TiPtO4 (P2/m) | rev-vdW-DF2 | volume: 10.8 Å^3/atom
RhIrBaO6 (P312, trigonal), at 4 GPa | r²SCAN (remark: doubtful: the average over energy may be far from the value at the Fermi level itself, and can even change the other way) | DOS within ~0.2 eV of EF: 0.468 states/eV per atom